crystal & space group & system & functional & remark & γ$_{surf}$ [J/m2] \\
\hline
Sc$_6$RuGa$_2$ (10$\bar{1}$0) surface & #189 & 6.6-Å-thick slab & HSE06 & doubtful: it includes the strain energy of another functional's geometry & 1.40 \\